First-principles data

Sc2Ga2Al [P4/mbm] by PBEsol → density of electronic states g(E) within roughly 0.4 eV on either side of the Fermi level 0.499 states/eV per atom
Ti4Nb3Pd [Pmmm], neutral palladium-on-niobium antisite defect (Pd_Nb) (site 1 of 2), 32 atoms/cell by PBEsol → density of electronic states g(E) within roughly 0.4 eV on either side of the Fermi level 1.331 states/eV per atom
Ti2VMo5 [I4/mmm], neutral vanadium monovacancy (v_V), 32 atoms/cell by HSEsol → density of electronic states g(E) within roughly 0.4 eV on either side of the Fermi level 0.791 states/eV per atom
Zr2TiNb3N6 [P3m1], neutral titanium-on-niobium antisite defect (Ti_Nb) (site 2 of 3), 48 atoms/cell by HSE06 → density of electronic states g(E) within roughly 0.4 eV on either side of the Fermi level 0.285 states/eV per atom